First-principles data

Formula	Symmetry	Case	Theory	Remark	Result
ZrPtSi	P6$_3$mc	nickel at the platinum position, 1 in 12	r²SCAN	-	substitution energy 0.83 eV
In8P6AsSb	Pm	neutral P vacancy (site 2 of 6), 32-atom cell, from the pure elements	HSE06	doubtful: it includes the strain energy of another functional's geometry	formation energy 2.43 eV
InSbTe2	R-3m	(10-10) surface, 7.7 Å film	PBEsol	-	calculated band gap 0.41 eV
MoIr$_3$Al$_2$	P4/mmm	-	MS-B86bl	-	density of states within about 0.2 eV of the Fermi level 0.260 states/eV per atom